Simulation summary

r2SCAN run on InCuIrCoHf3Sb2 in P3m1, (0001) surface plane, spin-restricted finished: γ_surf = 1.68 J/m²
r2SCAN+rVV10 run on TaN2H2 in R3m, (0001) surface plane finished: γ_surf = 0.25 J/m²
r2SCAN+rVV10 run on B3S3Cl3 in P6_3/m, (0001) surface plane finished: γ_surf = 0.09 J/m²
r2SCAN+rVV10 run on MgAs2O6 in P-31m, (10-11) surface plane finished: γ_surf = 1.25 J/m²
r2SCAN run on LiGaGeO4 in R3, (10-11) surface finished: γ_surf = 1.44 J/m²
r2SCAN run on TcGe in P213, (221) surface finished: γ_surf = 2.00 J/m²
r2SCAN+rVV10 run on CrIn2Te4 in P-3m1, (0001) surface plane finished: γ_surf = 0.13 J/m²
r2SCAN run on Ni2Sc in Fd-3m, (1 0 0) surface plane, spin-restricted finished: γ_surf = 2.04 J/m²
r2SCAN+U run on Al8Mn3ZnO16 in P-4m2, (2 1 0) surface plane (remark: may be polar) finished: γ_surf = 1.84 J/m²
r2SCAN+rVV10 run on TaAcO4 in P2/c, (0 0 1) surface plane finished: γ_surf = 1.04 J/m²
r2SCAN+rVV10 run on Ru2TaZr in Fm-3m, (1 1 1) surface plane finished: γ_surf = 2.69 J/m²
r2SCAN run on Ca3Sc4O9 in C2/m, (001) surface finished: γ_surf = 1.26 J/m²